Calculated properties

L10 FeNi in P4/mmm by DFT (r2SCAN) → density of states within about 0.2 eV of the Fermi level 0.567 states/eV per atom, mean Fermi velocity 5.399 10⁵ m/s, spin polarisation near the Fermi level -53.98 %, largest spin moment on one atom 2.856 μB; vs expt.: Fe0.5Ni0.5 (alloy, Fm-3m): ordered moment 2.6 μB (for Fe, neutron diffraction and magnetometry)
orthorhombic GeSi3C3Sn (010) in Amm2, 6.9 Å film by hybrid DFT (HSE06) (remark: doubtful) → density of states within about 0.2 eV of the Fermi level 0.341 states/eV per atom